DFT results

Within r2SCAN+rVV10, C6ON4(110) surface (P21/c) is found to have a surface energy of 0.16 J/m².
Within DFT (r2SCAN), Al18Ni9Mn8W(10-1) surface (C2/m) is found to have a surface energy of 1.96 J/m².
Within DFT (r2SCAN), AlW2C(10-11) surface (P63/mmc) is found to have a surface energy of 1.99 J/m².
Within DFT (r2SCAN), the (201) surface of NbNiB2 (Pnma) (no spin) is found to have a surface energy of 3.05 J/m².